DFT results

monoclinic ZrO2 (P2_1/c, No. 14), iridium-for-zirconium substitution, charge -2, spin 1/2, about C1 symmetry, nucleus: O with 3 Zr at 2.05 to 2.14 Å, 3.11 Å from the atom with the most spin by r²SCAN on HSE06 geometries (remark: this charge is never the stable one; in a test radical the isotropic part was over 25% off the all-electron value) → isotropic hyperfine interaction with the oxygen-17 nucleus -3.36 MHz, A_dip(¹⁷O) (A∥ = A_iso + 2A_dip) -0.93 MHz
θ-Al2O3 (C2/m, No. 12), silicon-for-aluminum substitution neighboring the hydrogen interstitial, charge +1, spin 1/2, on the Al site with 4 O at a mean 1.77 Å, about C1 symmetry, nucleus: O with 3 Al at 1.76 to 1.86 Å, 2.27 Å from the atom with the most spin by r²SCAN on HSE06 geometries (remark: this charge is never the stable one; in a test radical the isotropic part was over 25% off the all-electron value) → isotropic hyperfine interaction with the oxygen-17 nucleus -29.8 MHz, A_dip(¹⁷O) (A∥ = A_iso + 2A_dip) -5.63 MHz